Crystal  System  Functional  Remark  Vertical level above valence band of GaAs (charge +2 to +1) [eV]  Relaxation energy after the vertical transition (charge +2 to +1) [eV]  Vertical level above valence band of GaAs (charge +1 to +2) [eV]  Relaxation energy after the vertical transition (charge +1 to +2) [eV]  Mass-weighted displacement ΔQ between the charge states (+2/+1) [amu^½ Å]
As-for-Ga substitution near the interface of Al2O3 with As-terminated GaAs(001)  d = 5.2 Å from interface 2 into GaAs, bottom As-terminated (001) face of GaAs facing Al2O3, 4-fold As coordination  HSE06 hybrid DFT  one site in one model; this method missed its lab check  0.51  0.19  0.13  0.19  2.3